{"formula": "uncovered InP(110) substrate", "case": "recoil ejection of In from the surface, In atom 0.64 Å below the topmost atom, with 3 In-P bonds to the surface, 6.812 eV recoil along the outward surface normal, 1.47 nm² cell, 0 K, single trajectory", "xc": "r2SCAN molecular dynamics", "magnetic moment from the spin density inside the In's atomic spheres at a simulation time of 139.29 fs [μ_B]": 0.00, "magnetic moment from the spin density inside the In's atomic spheres at a simulation time of 168.51 fs [μ_B]": 0.00, "magnetic moment from the spin density inside the In's atomic spheres at a simulation time of 197.73 fs [μ_B]": 0.00, "magnetic moment from the spin density inside the In's atomic spheres at a simulation time of 235.29 fs [μ_B]": 0.10}
{"formula": "corundum (Al₂O₃)", "case": "substitutional N impurity at the O site neighboring the Cu interstitial, charge state 0", "xc": "DFT (r2SCAN)", "remark": "such values missed their lab check", "initial-state O 1s core-level binding energy shift relative to the pristine crystal for an atom 3.1 Å from the defect center [eV]": 0.39, "initial-state O 1s core-level binding energy shift relative to the pristine crystal for an atom 3.3 Å from the defect center [eV]": -0.24, "initial-state O 1s core-level binding energy shift relative to the pristine crystal for an atom 4.4 Å from the defect center [eV]": 0.21}
{"formula": "solid Li4Rb4(OtBu)8", "case": "molecular crystal, P21, Z = 2 (primitive cell)", "xc": "PBE0-D4//rev-vdW-DF2", "remark": "the same calculation in rev-vdW-DF2 missed its lab check on differences between like compounds", "sublimation energy excluding zero-point and thermal contributions [kJ/mol]": 142.6, "ΔH_sub(298 K) estimated as ΔE_static − 2RT [kJ/mol]": 137.6, "D4 vdW part of the vibrationless sublimation energy [kJ/mol]": 170.1}
{"formula": "bare GaAs(110)", "case": "C atom (in C2H6Al; bonded to 3 H and Al; C-Al 1.95 Å) of the adsorbed product of the step AlMe3 → AlMe2* + Me*, coverage 0.74 per nm²", "xc": "PBEsol ΔSCF on r2SCAN+rVV10 geometries", "remark": "not checked against measurements; the product may have lower forms", "ΔE_B(C 1s) relative to gaseous Me3Al (reference C bound to 3 H and Al) [eV]": -1.17}
{"formula": "the reaction HfF2* → HfF* + F* on Hf/N-terminated HfN(100)", "xc": "harmonic transition-state theory on rev-vdW-DF2", "remark": "this method missed its lab check on barriers", "log10(k_1/s⁻¹), forward step, T = 200 °C": -6.1, "log10(k_1/s⁻¹), forward step, T = 300 °C": -2.8, "log10(k_1/s⁻¹), forward step, T = 400 °C": -0.4, "log10(k_rev/s⁻¹) at 300 °C, per site at unit coverages": 5.0}
{"formula": "(100)-oriented Si₀.₅Ge₀.₅ in the 2×1 dimer reconstruction with one chemisorbed Cl at every dimer atom", "case": "O atom (bonded to 2 Si of the surface) of reacted N2O (split into N2 (with no bond to the surface) and O (on Si)), areal coverage of 0.82 per square nanometer", "xc": "r2SCAN+rVV10", "remark": "one random arrangement of the alloy; other products may be lower", "distance from O to the nearest surface Si atom [Å]": 1.63, "distance from O to the farthest surface Si atom bonded to it [Å]": 1.65, "vertical position with respect to the top non-H surface atom prior to adsorption [Å]": -2.2}
{"formula": "amorphous In-Ga-Zn oxide (In:Ga:Zn = 1:2:1)", "case": "H atom (neighbours Ga at 1.61 Å (which has 4 O); nearest O at 2.58 and 2.63 Å) at interstitial H (charge -1; as H on metal; nearest metals Ga at 1.6 Å, Ga at 2.7 Å, Zn at 2.7 Å, Zn at 3.0 Å and Zn at 3.3 Å)", "xc": "DFT (r2SCAN)", "remark": "such values missed their lab check, which had only other elements; a learned potential made the glass; usually not the lowest form at this charge", "nuclear quadrupole coupling constant C_Q of ²H [MHz]": 0.062, "quadrupolar asymmetry": 0.05}
{"formula": "tetragonal TiSrO₃", "sg": "I4/mcm, no. 140", "case": "substitutional Os impurity at the Ti site, charge +2, spin 1, about C1 symmetry, nucleus: Ti with 6 O at 1.88 to 2.01 Å, 3.94 Å from the atom with the most spin", "xc": "hybrid DFT (HSE06)", "remark": "hardly checked against measurements for such a metal; some of the distortion may be the host's own", "⁴⁷Ti isotropic hyperfine coupling constant [MHz]": 0.81, "⁴⁷Ti anisotropic hyperfine coupling b (A∥ = a + 2b) [MHz]": -0.03}
{"formula": "Ru(0001) slab with an ordered (2×2) overlayer of O adatoms in threefold hcp positions (¼ monolayer)", "case": "intact adsorbed SO2, areal coverage of 0.99 per square nanometer", "xc": "r2SCAN on r2SCAN+rVV10 geometries", "electron work function (EWF) with adsorbate [eV]": 5.93}
{"formula": "α-cristobalite SiO2(101) with 4.9 single silanols per nm²", "case": "etch step (*CH2)Si(CH3)3 + HCl(g) → *CH3 + SiCl(CH3)3(g) (HCl breaking the last Si-C back bond), 1.63 nm² cell", "xc": "rev-vdW-DF2//r2SCAN+rVV10", "remark": "not checked against measurements", "energy change on adsorption of the intact reactant (negative if bound) [eV]": -0.30, "relative energy of the separated products (separated reactants = 0) [eV]": -0.85, "E(separated products) − E(separated reactants) at the best site found [eV]": -0.91, "reaction energy before product desorption (relative to isolated reactants) [eV]": -1.43, "energy required to desorb the volatile reaction product [eV]": 0.58}
{"formula": "InGaZnO4 (R3m) with Y on 11.1% of the In sites (1.4×10²¹ cm⁻³)", "case": "crystal with Ga and Zn in separate layers, periodic array of neutral dopants, at the undoped r2SCAN lattice, no spin-orbit coupling", "xc": "DFT (r2SCAN)", "remark": "the same calculation in HSE06 missed its lab check", "calculated shift in bandgap energy from the undoped to the doped crystal (host-like band edges) [eV]": 0.147}
{"formula": "bcc Mo Σ7(321)[1̄11] symmetric tilt GB with Ni solute", "case": "substitutional solute on the Mo site, 1.08 atoms nm⁻²", "xc": "PBEsol + Landauer transport", "remark": "the same calculation in r2SCAN missed its lab check on pure metals' clean boundaries; may not be converged", "segregation-induced change in GB specific resistance [fΩ m²]": 0.077, "specific resistance [fΩ m²]": 0.816, "average electron reflection coefficient [%]": 50.1, "Landauer conductance per unit area [×10¹⁵ S/m²]": 0.6146}
{"formula": "2H-MoS2", "sg": "P63/mmc", "case": "Se on S's site next to interstitial H, 2H polytype, at the measured lattice, charge 0, C1 symmetry", "xc": "RPBE", "d(H–S) at the defect [Å]": 1.417}
{"formula": "O vacancy near the interface of nitrided SiO2 on 4H-SiC(11-20)", "case": "4.6 Å deep in the a-SiO₂ layer measured from interface 1, bonded to 2 Si", "xc": "TASK", "remark": "one site in one model; the same calculation in HSE06 missed its lab check", "U_eff (q = +1) [eV]": -2.31}
{"formula": "interstitial O in a stack of amorphous Al2O3 between TiN(001) electrodes", "case": "2.1 Å inside the electrode from interface 1, 8.6×10¹³ per cm²", "xc": "LAK", "remark": "one site in one model; the defect moves or rebonds away from this site; includes a wider rearrangement of the stack; not checked against measurements", "formation energy with E_F at the electrode Fermi level, relative to O₂ molecules [eV]": -0.42}
{"formula": "an O vacancy near the interface of HfO2 on GaN(0001)", "case": "0.8 Å into the amorphous HfO2 from interface 1, the Ga face, (0001), of GaN against HfO2, at a site bonded to 1 Ga + 2 Hf", "xc": "HISS", "remark": "one site in one model; includes a wider rearrangement of the stack; not converged with the cell's size; a lower structure may be missing; the same calculation in HSE06 missed its lab check", "U_eff (q = +1) [eV]": 0.02}